Task: estimate the HSE12s result for the (100) surface of Ag2AlBO4 [I-4] (9.6 Å film).
Answer: theoretical band gap 2.55 eV